Calculations on interstitial O near the a-ZrO2/a-Al2O3 interface (d = 5.3 Å from interface 1 into a-ZrO2, bonding: 3 Zr (q = +2), 3 Zr (q = -2)) with HISS (remark: one site in one model; a metastable level in HSE06; the glass itself may hold the carrier; its depth differs with its charge; the same calculation in HSE06 missed its lab check) yield an E(+1/0) − EV, with EV of amorphous ZrO2 of 0.85 eV.

Calculations on an O vacancy with added N near the interface of amorphous ZrO2 on amorphous SiO2 (1.2 Å into the amorphous ZrO2 from interface 1) with DFT-HSE06 (remark: one site in one model; a metastable level; the defect moves or rebonds away from this site; includes a wider rearrangement of the stack; an unsure charge correction; this method missed its lab check) yield an E(+4/+3) − EV, with EV of amorphous ZrO2 of 3.25 eV and an E(+3/+2) − EV, with EV of amorphous ZrO2 of 2.22 eV.